Calculated properties

Sr5GeAs2 (space group Pbam); r²SCAN; energy of formation: -1.05 eV per atom
monoclinic Ti2Ga2N (space group P21/m); r²SCAN; energy of formation: -0.97 eV per atom
BaTh2O2N2 (space group R-3m); r²SCAN; energy of formation: -2.57 eV per atom
AcInSeS (space group I-4m2); optB86b-vdW; energy of formation: -1.39 eV per atom
orthorhombic Na2AlO(BO3) (space group Pna21); r²SCAN; energy of formation: -2.52 eV per atom
tetragonal PbCuF4 (space group I4/mcm); r2SCAN+U; energy of formation: -2.23 eV per atom
cubic Ag3VO4 (space group P-43n); r²SCAN; energy of formation: -1.23 eV per atom
monoclinic SrY2Se4 (space group C2/m); r²SCAN; energy of formation: -2.26 eV per atom
tetragonal Fe2Ga2Ge3 (space group I4/mmm); r²SCAN; energy of formation: 0.26 eV per atom
trigonal InGaSb4 (space group P3m1); r2SCAN+rVV10; energy of formation: -0.11 eV per atom
trigonal Sc2SbNSe3 (space group P-3m1); r2SCAN+rVV10; energy of formation: -1.18 eV per atom
rhombohedral HfV2O5 (space group R-3m); r2SCAN+U; energy of formation: -2.79 eV per atom
cubic Fe2TiSb (space group Fm-3m); r²SCAN; energy of formation: -0.15 eV per atom
rhombohedral TaPtTe3 (space group R-3m); r2SCAN+rVV10; energy of formation: -0.35 eV per atom
tetragonal BeH(BH4) (space group I-4); r²SCAN; energy of formation: -0.10 eV per atom
orthorhombic HfCu2 (space group Cmme), spin-restricted; r²SCAN; energy of formation: -0.13 eV per atom
rhombohedral MgCuZn3 (space group R-3m); r²SCAN; energy of formation: -0.09 eV per atom
Li4CaTeI4 (space group P3m1); r²SCAN; energy of formation: -1.48 eV per atom
Y3Pt4Ge4 (space group Immm); r²SCAN; energy of formation: -1.06 eV per atom
triclinic LuMoO3 (space group P-1), spin-restricted; r²SCAN; energy of formation: -2.91 eV per atom
Hg2GeBi4 (space group P-42m); r2SCAN+rVV10; energy of formation: 0.21 eV per atom
GeMo2O7 (space group P21); r2SCAN+rVV10; energy of formation: -1.99 eV per atom
ScMg2Si2 (space group P21/c); r²SCAN; energy of formation: -0.36 eV per atom
triclinic RhVOF4 (space group P-1); r2SCAN+U; energy of formation: -2.38 eV per atom